We ran PET-MAD-S 1.6 (machine-learned potential) on Au3Mg2Sb in No. 164 and found that its second-order elastic constant C44 is 14.67 GPa, its Voigt-Reuss-Hill Poisson ratio ν_VRH is 0.426, its speed of sound (longitudinal, polycrystalline) is 2.866 km s⁻¹, its transverse acoustic velocity v_T in polycrystalline form is 1.030 km s⁻¹ and its Debye temperature derived from elastic moduli is 129.6 K. When Al3Co4Si in No. 123 is calculated with MACE-MPA-0 (machine-learned potential), the second-order elastic constant C44 is 138.6 GPa, the Voigt-Reuss-Hill Poisson ratio ν_VRH is 0.273, the speed of sound (longitudinal, polycrystalline) is 7.381 km s⁻¹, the transverse acoustic velocity v_T in polycrystalline form is 4.125 km s⁻¹ and the Debye temperature derived from elastic moduli is 609.8 K.